Task: estimate the r²SCAN with HSE06 band edges result for a chromium-on-titanium substitution (Cr_Ti) in TiGeO₄ (P2₁/c).
Answer: classical barrier for nonradiative electron capture in the 0 charge state 0.27 eV